Calculations on TaMoIrCo<sub>5</sub> (No. 38) ((001) biaxial strain, ε = +2%) with DFT-r2SCAN (remark: doubtful) yield a DOS near E<sub>F</sub> (about ±0.2 eV) of 0.698 states/eV per atom, a spin polarisation near the Fermi level of -14.74 % and a maximum spin magnetic moment on a single atom of 1.300 Bohr magnetons. Calculations on In<sub>3</sub>Al<sub>3</sub>N<sub>4</sub>P<sub>2</sub> (No. 156) with DFT-r2SCAN yield a ΔH<sub>f</sub> of -0.49 eV atom⁻¹.